DFT results

- thortveitite-type In$_2$Ge$_2$O$_7$, [100]–[010] shear strain: +1.2%: r2SCAN meta-GGA (remark: without LO-TO splitting) highest optical phonon frequency at Γ 1020 cm^-1
- RbNaZn2P2 [P4mm]: GGA-PBEsol C13 13.74 GPa, C33 30.47 GPa, C44 10.29 GPa, Poisson's ratio (Hill) 0.253, aggregate compressional wave velocity V$_P$ 3.710 km s⁻¹, shear sound speed (polycrystalline) 2.133 km s⁻¹